Simulation summary

CsPt3Pb [Pmmn] / DFT (r2SCAN) / density: 11.12 g/cm³ / cohesive energy: 4.29 eV/atom / states at Fermi level: 0.68 per eV per atom
BeSiTe3 [Pcca, orthorhombic] / r²SCAN+rVV10 / density: 4.64 g/cm³ / cohesive energy: 3.43 eV/atom
KLiY2Se4 [Cmcm, orthorhombic] / r²SCAN+rVV10 / density: 4.34 g/cm³ / cohesive energy: 4.74 eV/atom
LuScNi2P2 [P-3m1, trigonal] / DFT (r2SCAN) / density: 7.23 g/cm³ / cohesive energy: 5.34 eV/atom / states at Fermi level: 0.45 per eV per atom
LiSr3SbO6 [R-3c, rhombohedral] / DFT (r2SCAN) / density: 5.23 g/cm³ / energy above competing phases: -52 meV/atom / cohesive energy: 5.03 eV/atom
matlockite-type strontium fluorobromide / DFT (r2SCAN) / density: 4.71 g/cm³ / energy above competing phases: -60 meV/atom
LiMg2Sn [Fm-3m, cubic] / DFT (r2SCAN) / density: 3.39 g/cm³ / energy above competing phases: 143 meV/atom / cohesive energy: 2.22 eV/atom / states at Fermi level: 0.47 per eV per atom
Tb2(O2)3 [R-3c, rhombohedral] / DFT (r2SCAN) / density: 7.37 g/cm³ / energy above competing phases: 170 meV/atom
tetragonal BaCu2S2 / DFT (r2SCAN) / density: 5.71 g/cm³ / cohesive energy: 4.26 eV/atom
Cs2AgAuCl6 [Fm-3m, cubic] / r²SCAN+rVV10 / density: 4.88 g/cm³ / energy above competing phases: 32 meV/atom / cohesive energy: 2.99 eV/atom / states at Fermi level: 0.23 per eV per atom
AcAu2 [P6/mmm] / DFT (r2SCAN) / density: 13.06 g/cm³ / energy above competing phases: -64 meV/atom / cohesive energy: 4.38 eV/atom / states at Fermi level: 0.57 per eV per atom
MnHfO3 [Pnma, orthorhombic] / r²SCAN+U / density: 7.95 g/cm³ / energy above competing phases: 40 meV/atom
LuV2Ga4 [I4/mmm] / DFT (r2SCAN) / density: 8.39 g/cm³
Hf3GeB4 [P-6m2, hexagonal] / DFT-PBE / density: 11.06 g/cm³ / energy above competing phases: 33 meV/atom / cohesive energy: 6.88 eV/atom / states at Fermi level: 0.19 per eV per atom
CrIrO4 [P-42_1m, tetragonal] / DFT-PBE / density: 8.30 g/cm³ / energy above competing phases: -4 meV/atom / cohesive energy: 5.34 eV/atom / states at Fermi level: 0.27 per eV per atom
Ti3O4 [Cmcm, orthorhombic] / DFT (r2SCAN) / density: 5.02 g/cm³ / energy above competing phases: 75 meV/atom / cohesive energy: 6.62 eV/atom / states at Fermi level: 0.26 per eV per atom